We ran PBEsol on HSE06 geometries on an Y_Al center in wurtzite aluminum nitride (charge +1, spin 1/2, about Cs symmetry, nucleus: Al with 4 N at 1.86 to 1.90 Å, 5.27 Å from the atom with the most spin, mean of 2 alike) (remark: the isotropic part lacks core polarization) and found that its ²⁷Al isotropic hyperfine coupling constant is 0.61 MHz and its ²⁷Al anisotropic hyperfine constant b (A∥ = a + 2b) is 0.19 MHz.